Calculated properties

## the Σ3 (771)/(113)[1-10] asymmetric tilt grain boundary in diamond-cubic Si
r2SCAN results
radius of the largest interstitial hole, to the nearest nucleus: 2.94 Å

## Σ3 [1-10] asymmetric tilt grain boundary with boundary planes (22-1) and (001) in bcc Ta
r2SCAN results
radius of the largest interstitial hole, to the nearest nucleus: 2.04 Å

## (213) TB in β-Sn
r2SCAN results
remark: r2SCAN puts another bulk phase lower; a lower structure may exist; may depend on the cell's size
radius of the largest interstitial hole, to the nearest nucleus: 2.68 Å

## (103)[010] symmetric tilt grain boundary in θ-CuAl2
r2SCAN results
radius of the largest interstitial hole, to the nearest nucleus: 2.05 Å

## the Σ5 (310)[001] symmetric tilt grain boundary in CsCl-type RuAl
r2SCAN results
radius of the largest interstitial hole, to the nearest nucleus: 2.05 Å

## Σ3 [1-10]((11-1)/(-1-15)) asymmetric tilt GB of fcc Au
r2SCAN results
remark: a lower structure may exist
radius of the largest interstitial hole, to the nearest nucleus: 2.21 Å

## asymmetric 44.4° grain boundary (1 -11 5)/(-1 -1 1) (Σ21) in fcc Ir
r2SCAN results
radius of the largest interstitial hole, to the nearest nucleus: 2.21 Å

## Σ3 [1-10]((11 11 -7)/(-1 -1 17)) asymmetric tilt GB of fcc Cu
r2SCAN results
radius of the largest interstitial hole, to the nearest nucleus: 1.92 Å